DFT results

transition-state theory on optB88-vdW//r2SCAN+rVV10 (no better than guessing on published processes) run on bare Mo(110) versus amorphous Si3N4 with 4.3 NH2 and 4.3 NH per nm², initial uptake of MoCl5 after the inhibitor 3-hexyne (100 Pa; a full layer wherever it stays), precursor at 10 Pa (remark: r2SCAN+rVV10 missed its lab check on sticking probabilities; first steps on ideal surfaces, not a film's selectivity; one patch of a glass that a learned potential made; the slab has a lower form; this approach missed its lab check on selectivity; uptake on Mo(110) is rough; uptake on Si3N4 may be too high) finished: log10 of the relative uptake rate on Mo(110) versus Si3N4 at 250 °C = -0.8